the reaction CHCHC* → CCHC* + H* on Si-terminated TiSi(210) (axes b < c < a) / rev-vdW-DF2 (remark: this method missed its lab check) / activation barrier from the adsorbed reactant 1.13 eV
Ta(CH3O)4* → Ta(CH3O)3* + CH3O* on Al-terminated Al3Ta(110) / rev-vdW-DF2 (remark: this method missed its lab check) / activation barrier from the adsorbed reactant 1.05 eV
reaction Al(iPr-amd)(CH3)2* → Al(iPr-amd)(CH3)* + CH3* on Al/Co-terminated CoAl(110), iPr-amd: N,N'-diisopropylacetamidinate / r²SCAN+rVV10//rev-vdW-DF2 (remark: the same calculation in rev-vdW-DF2 missed its lab check; the slab's lower magnetic state isn't used; the top lies below the separated reactants or products) / activation barrier from the adsorbed reactant -0.13 eV / energy of the transition state relative to the gas-phase reactant -1.73 eV
CNH(a) → CN(a) + H(a) on the Mo(110) facet / rev-vdW-DF2 (remark: this method missed its lab check) / activation barrier from the adsorbed reactant 0.96 eV
surface step CH2NH2(ads) → CH2(ads) + NH2(ads) on CsCl-structured RuSi(110) with mixed Ru/Si termination / r²SCAN+rVV10//rev-vdW-DF2 (remark: the same calculation in rev-vdW-DF2 missed its lab check; the barrier may be too low, as DFT didn't follow the whole path) / activation barrier from the adsorbed reactant 1.38 eV
the reaction CF3C(O)CC(CF3)O* → CF2C(O)CC(CF3)O* + F* on Rh(211) / r²SCAN+rVV10//rev-vdW-DF2 (remark: the same calculation in rev-vdW-DF2 missed its lab check; the slab's lower magnetic state isn't used) / activation barrier from the adsorbed reactant 1.01 eV
H loss from SiH3OCH(CH2N(CH3)2)(CH3)* to give SiH2OCH(CH2N(CH3)2)(CH3)* + H* on the Ni-terminated (100) facet of δ-Ni2Si (axis order b < a < c) / r²SCAN+rVV10//rev-vdW-DF2 (remark: the same calculation in rev-vdW-DF2 missed its lab check; it probably has a faster way to split) / activation barrier from the adsorbed reactant 0.01 eV / energy of the transition state relative to the gas-phase reactant -3.52 eV
the reaction Rh(C2H5)F* → RhF* + C2H5* on Al/Rh-terminated RhAl(110) / optB88-vdW//rev-vdW-DF2 (remark: the same calculation in rev-vdW-DF2 missed its lab check; further bonds break past the saddle) / activation barrier from the adsorbed reactant 0.79 eV
the reaction Ta(CH3C(CH2)(CH3)N)* → Ta* + CH3C(CH2)(CH3)N* on N-terminated ε-TaN(10-11) / rev-vdW-DF2 (remark: this method missed its lab check) / activation barrier from the adsorbed reactant 1.16 eV
the reaction PH3* → PH2* + H* on Co/Si-terminated CoSi(100) / RPBE//rev-vdW-DF2 (remark: the saddle is mainly another motion than the bond's breaking) / activation barrier from the adsorbed reactant 0.86 eV / energy of the transition state relative to the gas-phase reactant -0.29 eV
the reaction CH2CNC* → CH2C* + CN* on Co(0001) / optB88-vdW//rev-vdW-DF2 (remark: the same calculation in rev-vdW-DF2 missed its lab check) / activation barrier from the adsorbed reactant 0.30 eV
reaction Ni(acac)* → Ni(CH3C(O)CC(CH3)O)* + H* on Al/Ni-terminated NiAl(110), acac: acetylacetonate / RPBE//rev-vdW-DF2 (remark: the barrier may be too low, as DFT didn't follow the whole path) / activation barrier from the adsorbed reactant 1.14 eV